Calculated properties

formula, space group, method, electronic density of states N(EF) with SO coupling [per eV per atom]
Ti-Ni-Sn compound TiNi₁₂Sn₃, No. 123, DFT (r2SCAN), 0.44